| formula | space group | functional | remark | formation energy referenced to the I4/mmm phases of Pt₂AuCu₅ and Pt₂AuPd₅ [meV atom⁻¹] |
|---|---|---|---|---|
| Pd₂Cu₃AuPt₂ | Fmmm | LDA | doubtful: it includes the strain energy of another functional's geometry | 12.63 |